Computed values

Calculations on the Ni_{B} defect in hexagonal BN with HSE06 yield a d_min(Ni–N), q = +1 of 1.79 angstrom, a nickel displacement from the lattice site in the +1 charge state of 1.03 angstrom, a d_min(Ni–N), q = 0 of 1.80 angstrom, a nickel displacement from the lattice site in the 0 charge state of 1.04 angstrom, a d_min(Ni–N), q = -1 of 1.84 angstrom and a nickel displacement from the lattice site in the -1 charge state of 1.07 angstrom.

Calculations on the Ni_{In} defect in ordered In0.125Al0.875N [No. 8] (ordered alloy) with r2SCAN yield a d_min(Ni–N), q = -1 of 1.99 angstrom and a nickel displacement from the lattice site in the -1 charge state of 0.05 angstrom.